Relaxed structures from a DFT study of interstitial Ag at the perfect 60° dislocation in Si (Fd-3m)

They can include metastable forms and reference structures, such as a clean host or a free molecule. Learned potentials proposed many of the starting structures, and made any amorphous part.

The defect in the dipole's cell (AgSi576, charge -1), relaxed in r2SCAN:
577
Lattice="18.2425 -18.9558 -1.0481 21.6862 18.9558 0.6063 0 0 15.3992" pbc="T T T"
Si 23.823 -0.4 -0.186
Si 25.965 0.442 -0.195
Si 17.602 -2.761 -0.066
Si 19.85 -16.197 0.007
Si 22.126 -15.392 0.019
Si 20.045 -6.72 0.047
Si 22.255 -5.922 0.045
Si 15.458 -3.599 0.003
Si 22.096 -3.558 -0.039
Si 24.308 -2.738 -0.021
Si 15.517 -15.436 0.064
Si 15.659 -13.085 0.133
Si 22.29 -13.027 0.069
Si 24.558 -12.263 0.109
Si 17.861 -12.248 0.086
Si 17.897 -9.89 0.104
Si 24.599 -9.871 0.106
Si 20.106 -9.082 0.079
Si 13.495 -6.837 0.142
Si 26.842 -6.647 0.118
Si 15.634 -5.951 0.083
Si 29.096 -3.307 0.136
Si 11.29 -3.18 0.14
Si 13.544 -9.155 0.172
Si 26.852 -9.072 0.164
Si 29.092 -5.759 0.182
Si 11.345 -9.886 0.34
Si 10.886 -0.932 0.327
Si 31.543 -2.637 0.356
Si 32.26 -0.335 0.445
Si 9.122 -6.141 0.48
Si 38.816 -0.43 0.51
Si 34.535 0.391 0.515
Si 6.907 -6.783 0.602
Si 9.134 -3.854 0.586
Si 34.986 2.724 0.726
Si 4.985 -2.739 0.752
Si 30.816 3.836 0.893
Si 33.04 6.763 0.877
Si 5.436 -0.404 0.964
Si 7.708 0.316 1.032
Si 1.155 0.42 0.97
Si 30.824 6.122 0.998
Si 29.063 0.904 1.15
Si 8.408 2.624 1.13
Si 28.598 9.865 1.14
Si 28.66 3.154 1.326
Si 10.843 3.293 1.339
Si 10.845 5.745 1.293
Si 26.443 6.815 1.33
Si 13.086 9.06 1.312
Si 26.399 9.135 1.304
Si 24.295 13.069 1.345
Si 17.677 5.91 1.431
Si 24.299 5.937 1.391
Si 13.094 6.635 1.357
Si 19.889 6.707 1.429
Si 19.835 9.069 1.398
Si 15.34 9.86 1.373
Si 22.046 9.876 1.374
Si 22.09 12.235 1.392
Si 15.386 12.254 1.372
Si 17.657 13.017 1.411
Si 24.456 15.422 1.414
Si 15.62 2.725 1.493
Si 22.31 2.75 1.537
Si 17.829 3.546 1.513
Si 24.462 3.585 1.468
Si 17.83 15.382 1.463
Si 20.111 16.189 1.474
Si 13.969 -0.457 1.672
Si 20.529 -0.411 1.72
Si 16.107 0.388 1.66
Si 22.707 0.408 1.725
Si 27.191 -0.293 1.752
Si 18.787 -15.392 1.943
Si 18.732 -3.569 1.869
Si 25.534 -3.496 1.937
Si 14.363 -2.809 1.924
Si 20.91 -2.76 1.851
Si 16.559 -16.241 1.967
Si 18.951 -13.035 1.999
Si 21.185 -12.23 1.994
Si 21.227 -9.865 2.003
Si 16.799 -9.099 2.033
Si 23.462 -9.075 2.019
Si 16.731 -6.747 2.008
Si 23.417 -6.697 1.981
Si 18.913 -5.928 1.962
Si 25.65 -5.881 2.017
Si 12.353 -3.91 2.045
Si 27.782 -2.609 1.998
Si 14.594 -12.268 2.065
Si 14.617 -9.931 2.093
Si 27.976 -9.921 2.108
Si 30.227 -6.623 2.131
Si 12.431 -6.192 2.12
Si 32.513 -5.883 2.247
Si 10.239 -9.166 2.303
Si 32.64 -3.499 2.294
Si 34.99 -2.765 2.35
Si 31.193 0.701 2.263
Si 10.225 -6.865 2.364
Si 35.536 -0.442 2.433
Si 8.116 -2.948 2.547
Si 37.795 0.382 2.452
Si 5.858 -5.959 2.55
Si 5.928 -3.631 2.647
Si 33.989 3.604 2.667
Si 10.84 -0.899 2.773
Si 31.783 2.924 2.753
Si 34.074 5.936 2.772
Si 2.204 -0.394 2.892
Si 4.482 0.415 2.932
Si 8.563 -0.665 2.954
Si 4.971 2.749 2.99
Si 29.727 6.82 2.975
Si 29.701 9.126 3.036
Si 7.309 3.472 3.056
Si 7.43 5.862 3.09
Si 27.558 6.047 3.238
Si 9.713 6.602 3.195
Si 11.961 9.902 3.218
Si 25.309 9.934 3.225
Si 12.148 2.625 3.32
Si 27.651 3.719 3.35
Si 14.286 5.875 3.303
Si 16.52 6.689 3.343
Si 23.193 6.728 3.316
Si 16.48 9.068 3.307
Si 23.136 9.082 3.293
Si 18.718 9.855 3.323
Si 18.769 12.221 3.331
Si 25.338 12.263 3.257
Si 21.007 13.028 3.327
Si 25.559 2.799 3.412
Si 14.394 3.493 3.382
Si 21.176 3.558 3.443
Si 21.009 5.916 3.36
Si 21.199 15.386 3.378
Si 23.432 16.226 3.363
Si 12.683 0.305 3.499
Si 18.993 2.748 3.459
Si 17.215 -0.423 3.627
Si 19.379 0.402 3.619
Si 23.909 -0.386 3.672
Si 26.079 0.491 3.67
Si 15.477 -3.603 3.848
Si 22.06 -3.558 3.791
Si 17.622 -2.766 3.79
Si 24.257 -2.739 3.796
Si 19.858 -16.19 3.854
Si 15.505 -15.433 3.9
Si 22.128 -15.382 3.866
Si 22.29 -13.021 3.916
Si 17.86 -12.25 3.932
Si 20.103 -9.084 3.925
Si 20.041 -6.721 3.891
Si 15.635 -5.958 3.938
Si 22.25 -5.923 3.888
Si 11.212 -3 3.855
Si 15.653 -13.08 3.97
Si 24.557 -12.259 3.955
Si 17.894 -9.891 3.951
Si 24.597 -9.87 3.953
Si 26.849 -9.074 4.012
Si 13.508 -6.876 4.047
Si 26.832 -6.652 3.964
Si 29.082 -5.768 4.025
Si 29.065 -3.321 3.99
Si 13.548 -9.187 4.051
Si 11.341 -9.91 4.195
Si 31.515 -2.636 4.212
Si 32.106 -0.307 4.201
Si 9.131 -6.097 4.317
Si 34.448 0.406 4.321
Si 6.917 -6.756 4.444
Si 9.126 -3.796 4.411
Si 38.846 -0.433 4.354
Si 5.003 -2.741 4.619
Si 34.964 2.729 4.558
Si 33.03 6.736 4.734
Si 1.154 0.432 4.809
Si 30.835 3.77 4.765
Si 5.532 -0.416 4.856
Si 30.814 6.075 4.863
Si 7.875 0.294 4.971
Si 8.438 2.629 4.991
Si 28.601 9.889 4.983
Si 10.85 5.749 5.148
Si 26.433 6.851 5.13
Si 26.396 9.164 5.127
Si 10.856 3.299 5.197
Si 24.3 5.943 5.238
Si 13.098 6.635 5.208
Si 13.088 9.057 5.161
Si 19.835 9.069 5.25
Si 15.342 9.854 5.224
Si 22.046 9.877 5.225
Si 15.392 12.244 5.222
Si 22.091 12.238 5.244
Si 24.3 13.067 5.207
Si 15.61 2.725 5.34
Si 28.736 3.002 5.305
Si 24.451 3.589 5.326
Si 17.674 5.906 5.282
Si 19.887 6.704 5.282
Si 17.663 13.009 5.259
Si 17.877 15.371 5.289
Si 24.462 15.423 5.278
Si 20.139 16.19 5.309
Si 22.302 2.755 5.382
Si 17.826 3.54 5.363
Si 13.837 -0.503 5.494
Si 16.004 0.376 5.495
Si 22.708 0.413 5.546
Si 20.544 -0.412 5.554
Si 18.744 -3.571 5.728
Si 25.414 -3.528 5.746
Si 20.923 -2.76 5.71
Si 27.225 -0.316 5.667
Si 16.557 -16.233 5.805
Si 18.788 -15.395 5.788
Si 18.949 -13.037 5.848
Si 21.182 -12.236 5.844
Si 23.398 -6.713 5.829
Si 18.924 -5.928 5.814
Si 12.283 -3.742 5.807
Si 14.368 -2.812 5.761
Si 27.623 -2.679 5.783
Si 14.615 -12.279 5.921
Si 21.219 -9.871 5.852
Si 16.806 -9.096 5.884
Si 23.453 -9.088 5.868
Si 16.742 -6.742 5.859
Si 12.383 -6.067 5.936
Si 25.627 -5.902 5.862
Si 14.635 -9.953 5.953
Si 27.974 -9.917 5.957
Si 30.233 -6.619 5.97
Si 10.243 -9.149 6.144
Si 32.525 -5.88 6.094
Si 32.752 -3.498 6.078
Si 10.216 -6.845 6.204
Si 35.064 -2.762 6.168
Si 35.534 -0.423 6.23
Si 31.433 0.659 6.219
Si 37.802 0.387 6.274
Si 5.875 -5.954 6.406
Si 8.176 -2.948 6.42
Si 29.104 0.886 6.393
Si 5.97 -3.622 6.51
Si 34.04 3.617 6.533
Si 31.841 2.953 6.647
Si 34.091 5.946 6.628
Si 2.178 -0.388 6.724
Si 4.438 0.429 6.743
Si 4.969 2.755 6.833
Si 29.719 6.842 6.815
Si 8.763 -0.723 6.912
Si 7.308 3.487 6.897
Si 7.427 5.871 6.935
Si 29.703 9.145 6.875
Si 9.712 6.608 7.043
Si 27.588 3.872 7.134
Si 27.515 6.161 7.056
Si 23.141 9.085 7.143
Si 11.963 9.903 7.066
Si 25.326 9.911 7.084
Si 25.354 12.25 7.113
Si 12.15 2.593 7.178
Si 14.391 3.482 7.235
Si 14.282 5.867 7.156
Si 21.016 5.914 7.212
Si 16.516 6.683 7.194
Si 23.201 6.731 7.168
Si 16.478 9.061 7.157
Si 18.715 9.852 7.173
Si 18.767 12.218 7.182
Si 21.002 13.026 7.178
Si 21.181 15.385 7.233
Si 23.41 16.233 7.21
Si 18.995 2.748 7.309
Si 25.562 2.796 7.253
Si 21.181 3.555 7.298
Ag 29.942 -1.439 7.42
Si 17.213 -0.419 7.443
Si 12.747 0.278 7.423
Si 23.818 -0.399 7.513
Si 19.39 0.4 7.45
Si 25.962 0.45 7.511
Si 17.614 -2.761 7.635
Si 19.852 -16.198 7.706
Si 22.126 -15.395 7.719
Si 20.044 -6.718 7.747
Si 22.253 -5.922 7.744
Si 15.466 -3.598 7.703
Si 22.075 -3.558 7.662
Si 24.275 -2.739 7.679
Si 15.564 -15.399 7.763
Si 15.678 -13.059 7.833
Si 22.285 -13.032 7.768
Si 24.552 -12.273 7.808
Si 17.876 -12.234 7.785
Si 17.902 -9.88 7.803
Si 24.584 -9.886 7.805
Si 20.11 -9.078 7.778
Si 13.496 -6.837 7.842
Si 26.804 -6.679 7.816
Si 15.637 -5.951 7.783
Si 28.677 -3.474 7.797
Si 11.29 -3.181 7.839
Si 13.545 -9.155 7.872
Si 26.833 -9.096 7.864
Si 29.059 -5.839 7.871
Si 11.345 -9.886 8.04
Si 10.886 -0.932 8.026
Si 32.029 -2.532 8.088
Si 9.122 -6.142 8.179
Si 38.824 -0.43 8.209
Si 32.453 -0.214 8.162
Si 34.687 0.485 8.211
Si 6.907 -6.782 8.301
Si 9.134 -3.855 8.286
Si 35.044 2.795 8.431
Si 4.977 -2.738 8.452
Si 30.817 3.838 8.607
Si 33.04 6.762 8.579
Si 5.43 -0.404 8.664
Si 7.704 0.316 8.732
Si 1.159 0.422 8.669
Si 30.821 6.127 8.703
Si 8.405 2.624 8.83
Si 28.598 9.866 8.838
Si 29.084 0.872 8.878
Si 28.665 3.139 9.031
Si 10.842 3.292 9.038
Si 10.844 5.745 8.993
Si 26.445 6.81 9.032
Si 13.087 9.059 9.011
Si 26.4 9.132 9.003
Si 24.293 13.072 9.046
Si 17.677 5.91 9.13
Si 24.299 5.936 9.093
Si 13.094 6.634 9.057
Si 19.889 6.708 9.129
Si 19.835 9.07 9.098
Si 15.342 9.855 9.073
Si 22.045 9.878 9.074
Si 15.397 12.246 9.072
Si 22.088 12.238 9.092
Si 17.667 13.013 9.111
Si 24.446 15.425 9.114
Si 15.621 2.725 9.192
Si 22.311 2.748 9.239
Si 17.829 3.545 9.212
Si 24.462 3.584 9.175
Si 17.858 15.374 9.163
Si 20.127 16.189 9.174
Si 13.969 -0.458 9.371
Si 20.532 -0.411 9.423
Si 16.108 0.388 9.36
Si 22.71 0.407 9.432
Si 27.174 -0.299 9.462
Si 18.795 -15.392 9.646
Si 18.739 -3.567 9.578
Si 14.366 -2.809 9.623
Si 20.919 -2.759 9.568
Si 16.569 -16.238 9.671
Si 18.953 -13.034 9.701
Si 21.185 -12.232 9.695
Si 21.223 -9.867 9.704
Si 16.803 -9.096 9.735
Si 23.457 -9.081 9.721
Si 16.734 -6.744 9.71
Si 23.406 -6.705 9.684
Si 18.917 -5.926 9.665
Si 25.636 -5.891 9.724
Si 12.355 -3.909 9.743
Si 25.452 -3.51 9.666
Si 27.664 -2.637 9.739
Si 14.601 -12.261 9.767
Si 14.62 -9.925 9.794
Si 27.973 -9.923 9.809
Si 30.226 -6.623 9.836
Si 12.431 -6.192 9.82
Si 32.522 -5.895 9.943
Si 10.24 -9.166 10.003
Si 31.248 0.714 9.967
Si 10.225 -6.865 10.063
Si 32.743 -3.523 10.071
Si 35.053 -2.767 10.068
Si 35.564 -0.434 10.15
Si 5.857 -5.959 10.249
Si 8.114 -2.948 10.245
Si 37.816 0.382 10.16
Si 5.925 -3.63 10.345
Si 34.003 3.618 10.375
Si 10.839 -0.899 10.471
Si 31.794 2.944 10.469
Si 34.08 5.947 10.476
Si 2.198 -0.393 10.596
Si 4.478 0.416 10.634
Si 8.561 -0.665 10.653
Si 4.969 2.749 10.692
Si 29.725 6.825 10.678
Si 29.7 9.129 10.735
Si 7.307 3.471 10.757
Si 7.428 5.86 10.79
Si 27.562 6.035 10.935
Si 9.712 6.601 10.894
Si 11.96 9.899 10.917
Si 25.309 9.935 10.922
Si 12.147 2.625 11.019
Si 14.285 5.875 11.003
Si 16.52 6.688 11.043
Si 23.193 6.728 11.017
Si 16.48 9.066 11.008
Si 23.136 9.083 10.992
Si 18.718 9.854 11.024
Si 18.77 12.221 11.036
Si 25.337 12.263 10.955
Si 21.006 13.029 11.029
Si 25.563 2.794 11.117
Si 14.393 3.493 11.081
Si 21.176 3.558 11.145
Si 27.659 3.704 11.063
Si 21.009 5.916 11.06
Si 21.19 15.388 11.091
Si 23.426 16.228 11.07
Si 12.682 0.305 11.198
Si 18.993 2.749 11.159
Si 17.216 -0.422 11.327
Si 19.38 0.402 11.32
Si 23.914 -0.391 11.382
Si 26.085 0.485 11.39
Si 15.477 -3.602 11.549
Si 22.068 -3.556 11.523
Si 17.622 -2.766 11.494
Si 19.857 -16.191 11.56
Si 15.507 -15.433 11.601
Si 22.127 -15.383 11.57
Si 22.29 -13.021 11.618
Si 17.861 -12.25 11.634
Si 20.104 -9.083 11.628
Si 20.043 -6.72 11.595
Si 15.636 -5.956 11.639
Si 22.253 -5.922 11.596
Si 11.211 -3 11.552
Si 24.269 -2.741 11.558
Si 15.655 -13.08 11.672
Si 24.557 -12.259 11.656
Si 17.895 -9.891 11.653
Si 24.597 -9.87 11.654
Si 26.85 -9.074 11.713
Si 13.509 -6.874 11.747
Si 26.833 -6.653 11.668
Si 29.083 -5.768 11.729
Si 29.075 -3.323 11.666
Si 13.549 -9.184 11.752
Si 11.343 -9.906 11.896
Si 31.51 -2.636 11.895
Si 32.107 -0.308 11.913
Si 9.131 -6.097 12.016
Si 34.448 0.408 12.027
Si 6.916 -6.755 12.142
Si 9.126 -3.797 12.108
Si 38.841 -0.433 12.073
Si 5.003 -2.741 12.32
Si 34.966 2.731 12.264
Si 33.032 6.741 12.438
Si 1.152 0.431 12.518
Si 30.826 3.782 12.473
Si 5.532 -0.417 12.556
Si 30.816 6.081 12.563
Si 7.875 0.294 12.671
Si 8.438 2.629 12.691
Si 28.601 9.891 12.683
Si 10.85 5.749 12.848
Si 26.434 6.849 12.825
Si 26.396 9.162 12.822
Si 10.856 3.298 12.897
Si 24.301 5.942 12.937
Si 13.097 6.635 12.907
Si 13.087 9.058 12.863
Si 15.341 9.852 12.925
Si 22.046 9.878 12.925
Si 15.391 12.241 12.927
Si 22.091 12.238 12.945
Si 24.3 13.067 12.907
Si 15.609 2.726 13.039
Si 28.739 2.973 13.017
Si 24.453 3.587 13.029
Si 17.673 5.907 12.982
Si 19.887 6.705 12.982
Si 19.835 9.069 12.951
Si 17.661 13.01 12.962
Si 17.871 15.372 13.033
Si 24.463 15.423 12.98
Si 20.134 16.189 13.032
Si 22.303 2.755 13.083
Si 17.825 3.54 13.063
Si 13.835 -0.502 13.193
Si 16.002 0.377 13.194
Si 20.544 -0.412 13.256
Si 22.708 0.412 13.25
Si 18.74 -3.572 13.435
Si 20.917 -2.76 13.424
Si 27.255 -0.321 13.379
Si 16.545 -16.237 13.511
Si 18.78 -15.396 13.492
Si 21.182 -12.233 13.546
Si 23.413 -6.702 13.533
Si 18.923 -5.929 13.516
Si 12.28 -3.74 13.506
Si 25.532 -3.508 13.49
Si 14.364 -2.811 13.459
Si 27.786 -2.642 13.549
Si 18.947 -13.038 13.55
Si 14.612 -12.281 13.622
Si 21.224 -9.868 13.554
Si 16.805 -9.097 13.585
Si 23.46 -9.08 13.57
Si 16.741 -6.743 13.56
Si 12.382 -6.065 13.636
Si 25.647 -5.889 13.572
Si 14.635 -9.955 13.653
Si 27.977 -9.915 13.658
Si 30.227 -6.617 13.682
Si 10.243 -9.147 13.844
Si 32.513 -5.875 13.788
Si 32.641 -3.487 13.828
Si 10.216 -6.843 13.903
Si 34.989 -2.758 13.888
Si 35.497 -0.429 13.949
Si 31.395 0.645 13.925
Si 37.775 0.386 13.985
Si 5.876 -5.955 14.105
Si 8.178 -2.948 14.118
Si 29.112 0.871 14.1
Si 5.974 -3.623 14.209
Si 34.03 3.613 14.235
Si 31.841 2.928 14.334
Si 34.092 5.941 14.329
Si 2.181 -0.39 14.428
Si 4.44 0.429 14.445
Si 4.97 2.755 14.534
Si 29.718 6.846 14.514
Si 8.765 -0.723 14.61
Si 7.309 3.488 14.598
Si 7.429 5.872 14.636
Si 29.703 9.147 14.575
Si 9.713 6.609 14.743
Si 27.588 3.885 14.824
Si 27.513 6.168 14.753
Si 23.142 9.084 14.842
Si 11.962 9.907 14.767
Si 25.327 9.909 14.781
Si 25.356 12.248 14.811
Si 12.151 2.594 14.878
Si 14.39 3.483 14.934
Si 14.282 5.868 14.855
Si 21.016 5.915 14.911
Si 16.516 6.684 14.894
Si 23.201 6.731 14.865
Si 16.477 9.063 14.859
Si 18.714 9.853 14.874
Si 18.764 12.219 14.885
Si 21.001 13.025 14.879
Si 21.187 15.383 14.944
Si 23.414 16.231 14.915
Si 18.994 2.749 15.008
Si 25.571 2.793 14.952
Si 21.179 3.556 14.997
Si 17.211 -0.417 15.141
Si 12.747 0.279 15.123
Si 19.387 0.402 15.149
